First-principles data

- Hf0.5Zr0.5O2 with the monoclinic P21/c structure and dual cation substitution by Mg (6.25%) and Nb (12.5%), zero external stress, random alloy modelled by one Hf13Zr13Nb4Mg2O64 SQS: r2SCAN+rVV10 average Bader charge per Nb atom 2.86 e, average Bader charge per Hf atom 2.72 e, average Bader charge per Zr atom 2.68 e, average Bader charge per Mg atom 1.78 e, average Bader charge per O atom -1.33 e
- antipolar Pbca-HfO2 with 6.25% of the host cations replaced by calcium and 12.5% by niobium, zero external stress, random alloy modelled by one Hf26Nb4Ca2O64 SQS: r2SCAN+rVV10 average Bader charge per Nb atom 2.87 e, average Bader charge per Hf atom 2.73 e, average Bader charge per Ca atom 1.58 e, average Bader charge per O atom -1.34 e
- antipolar Pbca-HfO2 with 6.25% of the host cations replaced by barium and 12.5% by niobium, zero external stress, random alloy modelled by one Hf26Nb4Ba2O64 SQS: r2SCAN+rVV10 average Bader charge per Nb atom 2.86 e, average Bader charge per Hf atom 2.73 e, average Bader charge per Ba atom 1.53 e, average Bader charge per O atom -1.33 e
- Pbcn-phase ZrO2 with Ba and Nb substituting 6.25% and 12.5% of the cations, respectively, zero external stress, random alloy modelled by one Zr26Nb4Ba2O64 SQS: r2SCAN+rVV10 average Bader charge per Nb atom 2.88 e, average Bader charge per Zr atom 2.69 e, average Bader charge per Ba atom 1.57 e, average Bader charge per O atom -1.32 e